orthorhombic In4GaAsSb4 (space group Imm2, No. 44), biaxial ε_∥ = +0.8%, (001) plane
functional: r²SCAN
mean in-plane stress σ_∥ (positive = tensile): 0.510 GPa

In5Ga3Te8 (space group Pm), +1.5% biaxial strain in the (001) plane
functional: LDA
mean in-plane stress σ_∥ (positive = tensile): 1.396 GPa

monoclinic NaSbS2 (space group C2/m, No. 12), biaxial ε_∥ = -1.5%, (001) plane
functional: GGA-PBEsol
mean in-plane stress σ_∥ (positive = tensile): -1.701 GPa

monoclinic CdAl2O4 (space group P21/m, No. 11), biaxial ε_∥ = +2%, (001) plane
functional: r²SCAN
mean in-plane stress σ_∥ (positive = tensile): 5.908 GPa

orthorhombic InSb (space group Cmcm, No. 63), biaxial ε_∥ = +1%, (100) plane
functional: MS-PBEl
mean in-plane stress σ_∥ (positive = tensile): 0.914 GPa

orthorhombic Al2TiO5 (space group Pnnm, No. 58), biaxial ε_∥ = +3%, (010) plane
functional: r²SCAN
mean in-plane stress σ_∥ (positive = tensile): 8.006 GPa

tetragonal Al3B2Sb5 (space group I-4m2, No. 119), ε_biax = -4.5% in the (001) plane, all other strains zero
functional: GGA-PBEsol
mean in-plane stress σ_∥ (positive = tensile): -8.387 GPa

tetragonal Sc2ZnSb4 (space group P-4m2, No. 115), biaxial ε_∥ = -1.6%, (001) plane
functional: r²SCAN
mean in-plane stress σ_∥ (positive = tensile): -2.186 GPa

CoPd2Zn (space group P4mm), -0.75% biaxial strain in the (001) plane
functional: r²SCAN
mean in-plane stress σ_∥ (positive = tensile): -1.386 GPa

Ta2Co2Al (space group P4/mbm), +3% biaxial strain in the (001) plane, other dimensions held
functional: GGA-PBEsol
mean in-plane stress σ_∥ (positive = tensile): 11.99 GPa

trigonal CoPt (space group P-3m1, No. 164), biaxial ε_∥ = +1%, (0001) plane
functional: GGA-PBEsol
mean in-plane stress σ_∥ (positive = tensile): 4.801 GPa

tetragonal Ca2NiAu3Ga4 (space group P-4m2, No. 115), biaxial ε_∥ = +3.6%, (100) plane
functional: HSE06
mean in-plane stress σ_∥ (positive = tensile): 2.422 GPa

LiMgPdSn-type CrFeCoGe, biaxial ε_∥ = +0.8%, (001) plane
functional: r2SCAN+rVV10
mean in-plane stress σ_∥ (positive = tensile): 1.017 GPa

orthorhombic CrRhNi2 (space group F222, No. 22), biaxial ε_∥ = +2.4%, (001) plane
functional: MACE-MPA-0 (machine-learned potential)
mean in-plane stress σ_∥ (positive = tensile): 6.369 GPa

In2Ga2SeTe3 (space group R3m), -3.6% biaxial strain in the (0001) plane
functional: GGA-PBEsol
mean in-plane stress σ_∥ (positive = tensile): -2.828 GPa

tetragonal Ag5Au2 (space group I4/mmm, No. 139), biaxial ε_∥ = -2%, (100) plane
functional: r²SCAN
mean in-plane stress σ_∥ (positive = tensile): -3.811 GPa

tetragonal CaPdBN (space group P4/nmm, No. 129), biaxial ε_∥ = +3%, (110) plane
functional: rMS-RPBEl
mean in-plane stress σ_∥ (positive = tensile): 7.276 GPa

rhombohedral LaY3Hf4O14 (space group R-3m, No. 166), ε_biax = -1.5% in the (0001) plane, all other strains zero
functional: GGA-PBEsol
mean in-plane stress σ_∥ (positive = tensile): -7.035 GPa

Fe2Co (space group P-3m1), +2.4% biaxial strain in the (0001) plane
functional: r²SCAN
mean in-plane stress σ_∥ (positive = tensile): 9.105 GPa

tetragonal Hf2FePtSb2 (space group I-42d, No. 122), ε_biax = +2.4% in the (001) plane, all other strains zero
functional: GGA-PBEsol
mean in-plane stress σ_∥ (positive = tensile): 7.625 GPa

monoclinic Pb2YNbO6 (space group C2/m, No. 12), ε_biax = +2.4% in the (001) plane, all other strains zero
functional: r²SCAN
mean in-plane stress σ_∥ (positive = tensile): 7.145 GPa

rock salt TbTe, biaxial ε_∥ = +1%, (110) plane
functional: GGA-PBEsol
mean in-plane stress σ_∥ (positive = tensile): 0.807 GPa

trigonal HfTi2Te6 (space group P-31m, No. 162), biaxial ε_∥ = -2.4%, (0001) plane
functional: r2SCAN+D3(BJ)
mean in-plane stress σ_∥ (positive = tensile): -2.275 GPa

ZnAc2O4 (space group I4/mmm), +1% biaxial strain in the (001) plane
functional: MACE-MPA-0+D3(BJ) (machine-learned potential)
mean in-plane stress σ_∥ (positive = tensile): 2.366 GPa